* α-cristobalite SiO2(101) with 4.9 NH2 per nm², etch step (*O)3Si(NH2) + HF(g) + NH3(g) → (*O)2SiF(NH2) + *OH + NH3(g) (HF breaking the Si-O back bond, with NH3 as the proton's relay), simulation box with 1.63 nm² in-plane area: HSE06-D3(BJ)//r2SCAN+rVV10 (remark: not checked against measurements; the surface is metastable, as it has a lower form) co-adsorption energy of the two reactant molecules (negative if bound) -1.25 eV, reaction energy from separated reactants to separated products 0.17 eV, energy of the separated products relative to the separated reactants for the best site found -0.42 eV, ΔE_rxn from isolated reactants to adsorbed products (before desorption) -0.21 eV